DFT results

* amorphous oxide with a metal composition of In:Ga:Zn = 5:1:3, In atom (neighbours O at 2.05, 2.11, 2.15 and 2.18 Å; H at 1.77 Å; nearest metal Zn at 3.18 Å; 1.77 Å from the defect) at interstitial H (charge -1; as H on metal; nearest metals In at 1.8 Å, In at 2.0 Å, Zn at 2.5 Å, Zn at 2.7 Å and In at 2.9 Å): r2SCAN ΔSCF (remark: not checked against measurements; a learned potential made the glass; usually not the lowest form at this charge; without the cell's charged background, about 0.2 eV higher per unit of positive charge) ΔBE(In 3d) relative to the In mean in the defect-free film -0.49 eV
* amorphous In-Zn-O with In:Zn = 2:1, metal with a share of the trapped electrons at an O vacancy (charge 0): LAK ΔSCF on r2SCAN geometries (remark: not checked against measurements; a learned potential made the glass; some sites may ionize in a larger cell; some sites aren't minima in HSE06; some sites include a lasting rearrangement of the glass) average In 3d binding energy shift of the 3 In atoms coordinated by 5 O, with respect to the In average in the defect-free film -0.43 eV
* amorphous In-Ga-O with In:Ga = 1:1, In atom (neighbours O at 2.09, 2.10, 2.13, 2.14, 2.26 and 2.28 Å; nearest metal Ga at 2.99 Å), sample 5, generated by quenching, no defect introduced: HSE06 ΔSCF on r2SCAN geometries (remark: not checked against measurements; a learned potential made the glass) ΔBE(In 3d) relative to the In mean in the defect-free film -0.75 eV
* amorphous In-Zn-O with In:Zn = 5:1, In atom (with a share of the trapped electrons; neighbours O at 2.06, 2.15, 2.18 and 2.27 Å; nearest metal In at 2.82 Å; 2.25 Å from the defect) at an O vacancy holding one H (charge -1; as H on metal; the missing O was bonded to 3 In; nearest metals In at 1.7 Å, In at 2.0 Å, In at 2.3 Å, In at 2.9 Å and Zn at 3.4 Å): LAK ΔSCF on r2SCAN geometries (remark: not checked against measurements; a learned potential made the glass; the structure isn't a minimum in HSE06; it may ionize in a larger cell; metals trap two of the electrons, and in HSE06 such forms are almost never as stable as charge +1; without the cell's charged background, about 0.2 eV higher per unit of positive charge) ΔBE(In 3d) relative to the In mean in the defect-free film -0.48 eV
* amorphous oxide with a metal composition of In:Ga:Zn = 2:1:3, nearest metal to an H on metal at an O vacancy holding one H (charge +1): HSE06 ΔSCF on r2SCAN geometries (remark: not checked against measurements; a learned potential made the glass; without the cell's charged background, about 0.2 eV higher per unit of positive charge; some sites include a lasting rearrangement of the glass) mean In 3d core-level binding-energy shift over 7 In sites (relative to the In mean in the defect-free film) 0.19 eV, In 3d BE shift vs. the defect-free film's In mean (lowest of 7 In sites) -0.25 eV, In 3d chemical shift with respect to the average In 3d binding energy in the defect-free film, highest of 7 sites where that atom is indium 0.58 eV, average In 3d binding energy of the 4 sites bonded to 4 O and 1 H minus the average for In in the defect-free film 0.30 eV, average In 3d binding energy of the 3 sites bonded to 5 O and 1 H minus the average for In in the defect-free film 0.05 eV, mean Zn 2p core-level binding-energy shift over 10 Zn sites (relative to the Zn mean in the defect-free film) 0.32 eV
* amorphous In-Ga-Zn oxide (In:Ga:Zn = 3:1:1), In atom (with a share of the trapped electrons; neighbours O at 2.11, 2.17, 2.40 and 2.42 Å; nearest metal Zn at 2.57 Å; 2.39 Å from the defect) at an O vacancy holding one H (charge -1; as H on metal; the missing O was bonded to 2 In and 2 Zn; nearest metals Zn at 1.7 Å, Zn at 1.9 Å, In at 2.4 Å, Zn at 2.5 Å and Ga at 3.2 Å): HSE06 ΔSCF on r2SCAN geometries (remark: not checked against measurements; a learned potential made the glass; it may ionize in a larger cell; metals trap two of the electrons, and in HSE06 such forms are almost never as stable as charge +1; includes a lasting rearrangement of the glass; without the cell's charged background, about 0.2 eV higher per unit of positive charge) ΔBE(In 3d) relative to the In mean in the defect-free film -0.63 eV
* amorphous In-Ga-Zn oxide (In:Ga:Zn = 1:1:2), random atom, defect-free: LAK ΔSCF on r2SCAN geometries (remark: not checked against measurements; a learned potential made the glass) average In 3d binding energy shift of 16 sites with respect to the In average in the defect-free film -0.12 eV, lowest of 16 site-resolved indium 3d binding-energy shifts, with the indium mean in the defect-free film taken as zero -0.61 eV, maximum ΔE_B(In 3d) over 16 sites, referenced to the mean for In in the defect-free film 0.27 eV, 1σ of the In 3d CLS (N = 16 sites) 0.24 eV, average In 3d binding energy shift of the 5 In atoms coordinated by 5 O, with respect to the In average in the defect-free film 0.05 eV, average In 3d binding energy shift of the 11 In atoms coordinated by 6 O, with respect to the In average in the defect-free film -0.20 eV
* amorphous oxide with a metal composition of In:Ga:Zn = 2:3:1, In atom (with a share of the trapped electrons; neighbours O at 2.06, 2.14 and 2.15 Å; nearest metal In at 2.84 Å; 1.44 Å from the defect) at an O vacancy (charge 0; the missing O was bonded to 3 In; nearest metals In at 1.4 Å, In at 2.1 Å, In at 2.2 Å, Ga at 3.1 Å and Zn at 3.3 Å): HSE06 ΔSCF on r2SCAN geometries (remark: not checked against measurements; a learned potential made the glass) ΔBE(In 3d) relative to the In mean in the defect-free film -0.57 eV
* amorphous oxide with a metal composition of In:Ga:Zn = 10:1:1, metal with a share of the trapped electrons at an O vacancy (charge 0): LAK ΔSCF on r2SCAN geometries (remark: not checked against measurements; a learned potential made the glass; some sites may ionize in a larger cell; some sites include a lasting rearrangement of the glass) mean In 3d core-level binding-energy shift over 42 In sites (relative to the In mean in the defect-free film) -0.29 eV, In 3d BE shift vs. the defect-free film's In mean (lowest of 42 In sites) -0.88 eV, In 3d chemical shift with respect to the average In 3d binding energy in the defect-free film, highest of 42 sites where that atom is indium 0.29 eV, In 3d ΔBE spread (1σ over the 42 selected sites that are In) 0.26 eV, average In 3d binding energy shift of the 7 In atoms coordinated by 3 O, with respect to the In average in the defect-free film -0.15 eV, average In 3d binding energy shift of the 24 In atoms coordinated by 4 O, with respect to the In average in the defect-free film -0.34 eV
* zinc-blende InP (F-43m), Ir on In's site, charge +2, atom: In with 4 P at 2.54 to 2.66 Å, 4.1 Å from the defect: HSE06 ΔSCF on r2SCAN geometries (remark: such values missed their lab check, which had only other elements; one k-point can split like atoms by about 0.3 eV) In 3d core-level binding energy shift from the defect-free crystal 0.45 eV
* amorphous oxide with a metal composition of In:Ga:Zn = 5:1:6, In atom (with a share of the trapped electrons; neighbours O at 2.08, 2.17, 2.23 and 2.39 Å; nearest metal In at 2.96 Å; 3.98 Å from the defect) at an O vacancy holding one H (charge -1; as H on metal; the missing O was bonded to 4 Zn; nearest metals Zn at 1.8 Å, Zn at 1.9 Å, Zn at 2.1 Å, Zn at 2.1 Å and Ga at 3.5 Å): LAK ΔSCF on r2SCAN geometries (remark: not checked against measurements; a learned potential made the glass; it may ionize in a larger cell; metals trap two of the electrons, and in HSE06 such forms are almost never as stable as charge +1; without the cell's charged background, about 0.2 eV higher per unit of positive charge) ΔBE(In 3d) relative to the In mean in the defect-free film -1.02 eV
* amorphous InGaZnO4 (cooled at 3 K/ps), In atom (neighbours O at 2.01, 2.02, 2.12, 2.33 and 2.43 Å; nearest metal In at 3.14 Å; 3.89 Å from the defect) at interstitial H (charge +1; as a hydroxyl; nearest metals Ga at 2.3 Å, Ga at 2.6 Å, In at 2.8 Å, Zn at 2.9 Å and In at 3.0 Å): LAK ΔSCF on r2SCAN geometries (remark: not checked against measurements; a learned potential made the glass; includes a lasting rearrangement of the glass; without the cell's charged background, about 0.2 eV higher per unit of positive charge) ΔBE(In 3d) relative to the In mean in the defect-free film -0.07 eV
* amorphous In-Ga-Zn oxide (In:Ga:Zn = 4:1:1), In atom (with a share of the trapped electrons; neighbours O at 2.10, 2.13 and 2.14 Å; nearest metal In at 2.74 Å; 3.69 Å from the defect) at interstitial H (charge -1; as a hydroxyl; nearest metals Zn at 2.5 Å, In at 2.5 Å, In at 2.7 Å, In at 2.8 Å and In at 3.0 Å): r2SCAN ΔSCF (remark: not checked against measurements; a learned potential made the glass; metals trap two of the electrons, and in HSE06 such forms are almost never as stable as charge +1; includes a lasting rearrangement of the glass; without the cell's charged background, about 0.2 eV higher per unit of positive charge) ΔBE(In 3d) relative to the In mean in the defect-free film -0.02 eV
* In2O3 with an amorphous structure, In atom (neighbours O at 2.10, 2.19, 2.20 and 2.39 Å; H at 1.75 Å; nearest metal In at 3.41 Å; 1.75 Å from the defect) at an O vacancy with one H 2.8 Å away (charge -1; as H on metal; the missing O was bonded to 4 In; the metals nearest to the vacant site are In at 1.8 Å, In at 2.1 Å, In at 2.1 Å, In at 2.6 Å and In at 3.7 Å): HSE06 ΔSCF on r2SCAN geometries (remark: not checked against measurements; a learned potential made the glass; it may ionize in a larger cell; metals trap two of the electrons, and in HSE06 such forms are almost never as stable as charge +1; without the cell's charged background, about 0.2 eV higher per unit of positive charge) ΔBE(In 3d) relative to the In mean in the defect-free film -0.13 eV
* amorphous In-Zn-O with In:Zn = 1:5, In atom (with a share of the trapped electrons; neighbours O at 2.03, 2.26, 2.27 and 2.37 Å; nearest metal Zn at 2.72 Å; 5.41 Å from the defect) at interstitial H (charge -1; as a hydroxyl; nearest metals Zn at 2.4 Å, Zn at 2.4 Å, Zn at 2.6 Å, Zn at 2.8 Å and In at 2.9 Å): r2SCAN ΔSCF (remark: not checked against measurements; a learned potential made the glass; it may ionize in a larger cell; metals trap two of the electrons, and in HSE06 such forms are almost never as stable as charge +1; without the cell's charged background, about 0.2 eV higher per unit of positive charge) ΔBE(In 3d) relative to the In mean in the defect-free film -0.75 eV
* a-Al2O3 on a-InGaZn4O7, In atom (bonded to 6 O at 2.12 to 2.47 Å; bonded to the added O; 0.5 Å into the amorphous InGaZn4O7 from the interface) at interstitial O (charge -2; 0.3 Å into the amorphous Al2O3 from the interface) in a stack: PBEsol ΔSCF on HSE06 geometries (remark: atoms' shifts narrowly missed their lab check; one small model of the interface; includes a wider rearrangement of the stack; atoms move off their sites) In 3d core-level shift relative to the same atom in the defect-free structure -0.23 eV, initial-state part of the defect-induced In 3d BE shift (same atom, with vs. without the defect) -0.26 eV, screening part of the defect-induced In 3d core-level shift (same atom, with vs. without the defect) 0.03 eV